Computed values

Crystal  Symmetry  Case  Method  Remark  Result
amorphous Ga-Zn oxide (Ga:Zn = 2:1)  -  Ga atom (bonded to 4 O at 1.81 to 1.91 Å), defect-free, quenched sample 8  r2SCAN with semicore states  such values missed their lab check; a learned potential made the glass  C_Q (e²qQ/h) of ⁷¹Ga 20.1 MHz
InAlP2  P-4m2  Ta on In's site  HSE  a charge may not be stable  lowest stable charge state q -1 e
hydroxylated alpha-Al2O3 (0001) carrying 15.3 × 10¹⁴ bridging OH/cm²  -  band of the O-H stretch of hydrogen-bonded OH bonded to two Al and Hf (2 modes per cell) at the reacting site after the step O-H* + HfBr4 → O-HfBr3* + HBr, 1.4 nm² cell  r2SCAN+rVV10  not checked against measurements; the product may have lower forms  IR intensity per cell with the field normal to the surface 11 km/mol
α-cristobalite SiO2(101) with 4.9 single silanols per nm²  -  reaction O-H* + Si3H8 → O-SiH2(SiH3)* + SiH4 (first ligand exchange), 1.63 nm² cell  HSE06-D3(BJ)//r2SCAN+rVV10 with a ωB97M-V cluster correction  r2SCAN+rVV10 missed its lab check on barriers  E(TS) − E(adsorbed reactants) 1.84 eV; transition-state energy relative to the separated reactants 1.26 eV; reverse energy barrier from the product state before desorption 2.70 eV; largest energy rise from any state to any later state along the reaction coordinate, including product desorption 1.84 eV
thermal ALD of NiSi2 on Si-terminated NiSi2(111) from NiCl2, then SiH3CH3  -  doses: 10 Pa for 2 s then 100 Pa for 10 s, with 5 s purges  a mean-field microkinetic model on RPBE//rev-vdW-DF2 (worse than guessing on published processes)  this model missed its lab check; growth may be false or begin too cold, as the functionals may put it too far downhill; growth from the precursor alone may be false; some by-products' volatility is assumed; saturation is unsure, as dense layers rebuild the surface; no growth of NiSi2  net Ni loading per cycle at T = 200 °C 0.00 atoms/nm²; net Si loading per cycle at T = 200 °C 0.00 atoms/nm²
Al2O3/GaN(0001) interface  -  O atom (bonded to 2 Al at 1.75 to 1.85 Å and 1 Ga at 1.96 Å; 3.9 Å from the defect's centre; 1.1 Å into the amorphous Al2O3 from the interface at the Ga face (0001) of GaN) at an N vacancy (charge +3; 1.5 Å into the GaN from the interface at the Ga face (0001) of GaN) in a stack  PBEsol ΔSCF on HSE06 geometries  atoms' shifts narrowly missed their lab check; one small model of the interface; the glass has partly ordered; includes a wider rearrangement of the stack; atoms move off their sites  core-level shift (CLS) of O 1s from its mean binding energy inside the pristine (defect-free) amorphous Al2O3 0.72 eV; O 1s initial-state shift with respect to the average binding energy in the interior of the amorphous Al2O3 without the defect 1.31 eV; final-state contribution to the O 1s core-level shift relative to the mean line inside defect-free amorphous Al2O3 -0.59 eV
amorphous GaZnO_x (Ga/Zn = 1/2)  -  Zn atom (bonded to 4 O; 3.88 Å from the defect) at an O vacancy holding one H (charge -1; as H on metal; the missing O was bonded to 1 Ga and 3 Zn; nearest metals Zn at 1.8 Å, Zn at 1.9 Å, Ga at 2.3 Å, Zn at 2.4 Å and Zn at 3.3 Å)  HSE06 on r2SCAN geometries  such values missed their lab check; a learned potential made the glass; metals trap two of the electrons, and in HSE06 such forms are almost never as stable as charge +1; includes a lasting rearrangement of the glass  ⁶⁷Zn quadrupole coupling constant (C_Q) 9.6 MHz
O/H-Ge(110) (one H atop every surface Ge, 26.5 O per nm²)  -  reaction H2O(g) → O(surface) + H2(g), 1.36 nm² cell  r2SCAN+rVV10  this method missed its lab check on metals; a rebuilt layer, which a real surface needn't reach  ΔE_r averaged over coverage from 0 to this value -0.16 eV
amorphous Ga-Zn oxide (Ga:Zn = 1:1)  -  Ga atom (bonded to 4 O; to 5 O without the defect; 2.02 Å from the defect) at an O vacancy (charge +2; the missing O was bonded to 2 Ga and 2 Zn; nearest metals Ga at 1.8 Å, Ga at 2.0 Å, Zn at 2.1 Å, Zn at 2.6 Å and Zn at 3.4 Å)  LAK on r2SCAN geometries  such values missed their lab check; a learned potential made the glass  C_Q (e²qQ/h) of ⁷¹Ga -13.3 MHz
cubic OsAl  No. 221  freestanding 1.95-nm-thick (100)-oriented thin film, 13 atomic layers, both faces Al-terminated, 300 K, current along [011]  PBEsol on rescaled r2SCAN geometries  not checked against measurements  conductance per unit width in the ballistic limit 27.1 G₀/nm; conductance per unit cross-section in the ballistic limit 1.08 ×10¹⁵ S/m²; ballistic conductance per unit area normalised by its bulk value 0.787; conductivity ratio σ/σ_bulk assuming equal, constant relaxation times 0.737
a shorted capacitor of polar (Pca21) Hf0.5Zr0.5O2 (111) between Ir(111) electrodes  -  6 cation planes thick, ordered alloy, fcc Ir strained to fit the film, abrupt single-domain model, polarization counted from cubic fluorite, with 1/2 O removed and 1/2 N added for each outermost cation at its top interface, polarized toward the top interface  HSE06 band edges on the r2SCAN+rVV10 line-up  this method missed its lab check  electron Schottky barrier height with polarization pointing away from the interface 2.52 eV; n-type Schottky barrier with polarisation pointing towards the interface 2.16 eV; Φ_p (P pointing away from the interface) 3.22 eV; φ_Bp at the interface where P points from the film into the electrode 3.58 eV
O diffusion in bulk W  -  -  GGA-PBEsol  the same calculation in r2SCAN missed its lab check  Q = E_f + E_m (E_f = 0 if no defect must form) 0.20 eV
InGaZnO4  P2/m  Al on Ga's site next to interstitial O, with its cations ordered, net spin 1 μB at charge +1 and 0 μB at charge 0  HISS  such values missed their lab check  vertical emission energy for radiative electron capture at charge state +1 1.18 eV; vertical valence-band-to-defect transition energy, initial charge +1 2.86 eV
cubic CoSi2  No. 225  Y_Co defect, rich limits set by the pure elements or spontaneous vacancies, ignoring other compounds  RPBE on r2SCAN geometries  not checked against measurements  solution energy of Y under Co-rich conditions, relative to bulk Y 3.73 eV; solution energy of Y under Si-rich conditions, relative to bulk Y 2.49 eV
protonolysis reaction SiCl4(g) + CH3SH(g) → SiCl3SCH3(g) + HCl(g)  -  -  CCSD(T)//ωB97X-D3(BJ)  the same calculation in ωB97M-V missed its lab check on activation energies  enthalpic barrier at 298 K from infinitely separated reactants along the singlet reaction path 137.7 kJ mol⁻¹
2H-AlN  -  nearest-neighbor Si_Al–Zr_Al pair, charge 0, spin 1, about C1 symmetry, nucleus: Al with 4 N at 1.89 to 1.94 Å, 2.8 Å from the atom with the most spin  DD-PBE0 on HSE06 geometries  the isotropic part lacks core polarization  ²⁷Al isotropic hyperfine coupling constant -2.52 MHz; axial part b of the aluminum-27 hyperfine interaction (A∥ = A_iso + 2b) 1.99 MHz
P migration along the hcp Ru (11-24)[1-100] symmetric tilt GB  -  -  RPBE  the same calculation in r2SCAN missed its lab check  activation energy for diffusion along [1-100] (including any defect formation energy) 2.34 eV; activation energy for diffusion along [22-4-3] (including any defect formation energy) 2.08 eV; activation energy in the easiest direction minus the bulk value -1.27 eV; minimum Q_gb plus segregation energy, relative to lattice diffusion -3.39 eV
S-substituted 3C-SiC (F-43m, 1.56% of the Si sublattice, dopant concentration 7.6×10²⁰ cm⁻³)  -  periodic array of neutral dopants, at the undoped r2SCAN lattice, site symmetry -43m, no spin-orbit coupling  TASK on r2SCAN geometries  the same calculation in HSE06 missed its lab check; another form is close in energy, and other methods may prefer it  Fermi energy measured from the top of the valence band 2.504 eV; optical effective mass of electrons m*_opt 0.372 m₀; unscreened free-carrier plasma energy 2.37 eV
reaction Pt(CH3)2(CO)2* → Pt(CH2)(CH3)(CO)2* + H* on Si-terminated PtSi(011) (axes b < a < c) precovered with 3.8 N(CH3)2 per nm²  -  1.58 nm² cell  harmonic transition-state theory on r2SCAN+rVV10//rev-vdW-DF2  the same calculation in rev-vdW-DF2 missed its lab check on clean surfaces' barriers; may be too fast, as any rise to the separated fragments isn't counted  log₁₀ of the forward rate constant k_f (s⁻¹) at 200 °C 0.3; log₁₀ of the forward rate constant k_f (s⁻¹) at 300 °C 2.6; log₁₀ of the forward rate constant k_f (s⁻¹) at 400 °C 4.2; log₁₀ of the reaction probability per gas-surface collision at 300 °C, without blocking by the layer -6.9
free-standing HfO2 slab (parent phase: polar orthorhombic Pca21, orientation: (010), cation layers: 2)  -  polar axis c, with 2 × (O replaced by 2 F) on each face per 26 Å² cell  LDA on r2SCAN+rVV10 geometries  not checked against measurements; the bare film is only metastable; it may have no barrier to the lower form; only metastable  reaction energy ΔE_r of the pristine film with HF, releasing H2O, per O replaced by 2 F (negative if favourable) -2.409 eV
gas-phase oxidative addition Ru(cymene) + HF → RuH(cymene)F  -  cymene: p-cymene  ωB97M-V//ωB97X-D3(BJ) (ωB97X-V for some structures)  this method missed its lab check on activation energies; one step's saddle wasn't found in DFT  singlet TS enthalpy at 298 K with respect to the isolated reactants (step 2 of 2) 29.4 kJ mol⁻¹
monoclinic Ga2O3  -  K_Ga defect, charge -2, on the Ga site with 6 O at 1.94 to 2.07 Å, atom: O with 2 Ga at 1.76 Å and 1 K at 2.29 Å, 2.3 Å from the defect  PBEsol ΔSCF on r2SCAN geometries  such values missed their lab check  O 1s BE shift referenced to the same crystallographic site in the pristine host -1.83 eV; ΔE_B(O 1s) relative to the perfect-crystal O site average -1.72 eV
bare TiO2 anatase (101) surface  -  N atom (bonded to 3 H, and to Ti of the surface) of intact adsorbed NH3, coverage 0.86 per nm²  r2SCAN ΔSCF on r2SCAN+rVV10 geometries  -  binding energy E_b of the nitrogen 1s level with respect to the vacuum level of the surface without adsorbates (calibrated to one measured line) 405.88 eV
cubic ordered In0.25Al0.75P  No. 215  Pd_i defect, an ordered alloy  r²SCAN  the spin is unsure; a lower state may be missing  number of singly occupied orbitals in the +1 charge state 1; number of singly occupied orbitals in the 0 charge state 0.0; on-site magnetic moment of Pd in the +1 charge state, integrated over the PAW sphere 0.22 Bohr magnetons
ZnF2(110) surface  -  reaction Zn* + 2 F* + 2 H2O(g) → Zn vacancy + Zn(OH)2(g) + 2 HF(g) at a top Zn atom (originally bonded to 5 F), 1.65 nm² cell  rev-vdW-DF2//r2SCAN+rVV10  r2SCAN+rVV10 missed its lab check on which materials etch  overall reaction energy per atom removed 3.66 eV
2H-WS2  No. 194  nearest-neighbor Mo_W–H_i pair, 2H polytype, at the measured lattice, charge 0, Cs symmetry, local vibrational mode: the 2nd highest of 4, a bend or wag of H across its bond to S  GGA-PBEsol  -  harmonic frequency ω 592 cm^-1
bilayer of H-MoSTe (S-Mo-Te from the bottom) in AbA BaB stacking  -  sites lettered from the bottom, anions in capitals  optB86b-vdW  not checked against measurements; rough, as the gap is nearly or fully closed; sensitive to the choice of valence shells  vertical separation between the closest atomic planes of neighboring layers 3.213 Å
non-crystalline In–Ga–Zn oxide with [In]:[Ga]:[Zn] = 4:1:1  -  O atom (bonded to 2 In and 1 Ga at 1.99 to 2.09 Å), defect-free, quenched sample 5  r2SCAN with semicore states  such values missed their lab check; a learned potential made the glass  ¹⁷O quadrupolar coupling constant C_Q 6.11 MHz
(2×1)-O phase on Mo(110), with half a monolayer of O in threefold hollow sites  -  one impact of a neutral 35 eV Ar atom, incident along the normal, on a line that passes 0.97 Å from Mo 0.1 Å below the top and 1.70 Å from Mo at the top, slab at 0 K, depths below the host's highest atom, negative above it  r2SCAN molecular dynamics  one trajectory, not a mean  E_kin,slab(t = 136.6 fs) 5.92 eV; E_kin,slab(t = 346.6 fs) 6.73 eV
reaction 2 Ni(CH2CHCH2)Cp(g) + 6 Al(CH3)2Cl(g) → Ni2Al3(s) + 3 Al(CH3)Cl2(g) + 7 C2H2(g) + 11 CH3(g)  -  -  rev-vdW-DF2  this method missed its lab check, putting depositions too far uphill  reaction energy (electronic) 30.37 eV; reaction free energy at 200 °C with each gas at 1 bar 19.74 eV; reaction free energy at 300 °C with each gas at 1 bar 17.85 eV; reaction free energy at 400 °C with each gas at 1 bar 15.96 eV
non-crystalline In–Ga–Zn oxide with [In]:[Ga]:[Zn] = 5:1:6  -  Zn atom (bonded to 4 O at 1.96 to 2.06 Å), defect-free, quenched sample 6  r2SCAN with semicore states  such values missed their lab check; a learned potential made the glass  ⁶⁷Zn quadrupole coupling constant (C_Q) 21.8 MHz
Ga interstitial near the amorphous Al2O3/amorphous InGaZn4O7 interface  -  4.6 Å into the amorphous Al2O3 from interface 2, bonded to 4 O at charge +3, bonded to 1 O at charge +1  HSE  one site in one model; shallow levels aren't counted; includes a wider rearrangement of the stack; the defect moves or rebonds away from this site; its depth differs with its charge  stable charge state across the a-InGaZn4O7 band gap 3 e